Simulation summary

Formula & Case & Method & W–F Wiberg BO & Smallest Wiberg bond order among the W–OH bonds & WBI_max(W–OH) & Wiberg bond index (WBI) of the W–water bond \\
\hline
[WF(OH)4(H2O)]- (solvent: water) & octahedral, S = 1 & ωB97M-V/SMD//B3LYP-D4 with no outer waters & 0.43 & 0.56 & 0.81 & 0.24 \\